DFT results

Crystal, Space group, Functional, Formation energy from the elements [eV/atom]
SbScZr, No. 139, r2SCAN+rVV10, -0.85